Calculated properties

At the PET-OMAD-S (machine-learned potential) level, monoclinic Pb1 S4 Sr2 Zn1 (P2/m) shows a formation energy of -1.26 eV per atom.

At the r²SCAN level, orthorhombic Ag1 Cu2 Hf3 (Cmm2) shows a formation energy of -0.12 eV per atom.

At the PBEsol level, orthorhombic Bi1 La4 O4 Sb1 (Cmmm) shows a formation energy of -2.73 eV per atom.

At the BEEF-vdW level, monoclinic C2 Hg1 N2 Te2 (P21/c) shows a formation energy of 0.39 eV per atom.